DFT results

Within DD-r2SCAN, the (V_{O} + V_{Zr}) complex in zircon-type ZrSiO₄ (most stable configuration of each charge state) (remark: not checked against measurements) is found to have a relaxation volume (charge -2, Fermi level at the valence band top) of 8.9 Å³, a relaxation volume (charge -2, Fermi level at the conduction band bottom) of 0.3 Å³, a slope of the formation energy with tensile biaxial strain in the (001) plane (charge -2, Fermi level at the valence band top) of -82 meV/%, a slope of the formation energy with tensile strain under uniaxial stress along [100] (charge -2, Fermi level at the valence band top, minimum over orientations) of -74 meV/% and a slope of the formation energy with tensile strain under uniaxial stress along [100] (charge -2, Fermi level at the valence band top, maximum over orientations) of -4 meV/%. The (N_{O} + Ti_{Hf}) complex in monoclinic hafnium oxide (most stable configuration of each charge state) was studied in r2SCAN meta-GGA (remark: not checked against measurements), where its relaxation volume (charge +3, Fermi level at the valence band top) equals -0.5 Å³, its relaxation volume (charge +3, Fermi level at the conduction band bottom) equals 2.1 Å³, its slope of the formation energy with tensile biaxial strain in the (001) plane (charge +3, Fermi level at the valence band top) equals 34 meV/% and its slope of the formation energy with tensile strain under uniaxial stress along [100] (charge +3, Fermi level at the valence band top) equals 43 meV/%.